1. Mg2Zn3O5 (Cm): MACE-MPA-0 (machine-learned potential) volume per atom 12.3 Å³/atom
2. InSbO4 (C2/m): PBEsol volume per atom 14.3 Å³/atom
3. AgAlSiS4 (I-4), +0.5% biaxial strain in the (001) plane: M06-HF computed E_gap 9.01 eV
4. YSeI (Pmmn), -3% equibiaxial strain in (001): LDA volume per atom 32.3 Å³/atom
5. Pt4SeS3 (I-42m): PET-MAD-S 1.6 (machine-learned potential) enthalpy of formation -0.50 eV per atom
6. Ir4Sb4TeSe3 (R3): mBEEF computed minimum vertical band gap 1.386 eV
7. TeS2 (R-3m): DD-PBE0 computed E_gap 0.65 eV
8. ScHfZr3 (Cm), +2.4% biaxial strain in the (001) plane: r²SCAN volume per atom 23.8 Å³/atom